Simulation summary

delafossite CuScO2 (space group R-3m); PBEsol; median energy of optical transitions 5.229 eV
MgSnSi2O6, sheet; HSE12 (remark: doubtful); EA 0.7 eV
La4Au3Ga (space group #25); HSE06; ΔHf -0.8 eV/atom
Co4PtNi (space group #191); LDA; DOS within ~0.4 eV of EF 1.136 states/eV per atom; degree of spin polarisation around EF -63.46 %; maximum local spin moment 1.685 Bohr magnetons; orbital magnetic moment of the most magnetic element 0.045 Bohr magnetons